DFT results

Task: estimate the r2SCAN on r2SCAN+rVV10 geometries result for a free-standing (111) film of 5 cation layers cut from non-polar orthorhombic (Pbcn) HfO2 (indexed on a 4.9 × 5.7 × 5.2 Å cell, with 2 H2O taken up on each face per 48 Å² cell) (remark: not checked against measurements; sensitive to the arrangement of H).
Answer: magnitude of the difference between its faces' vacuum levels 0.00 eV

Task: estimate the PBEsol on r2SCAN+rVV10 geometries result for a free-standing (100) film of 8 cation layers cut from polar orthorhombic (Pca21) ZrO2 (polar axis c, with 2 H2O taken up on each face per 26 Å² cell) (remark: not checked against measurements; sensitive to the arrangement of H).
Answer: magnitude of the difference between its faces' vacuum levels 0.00 eV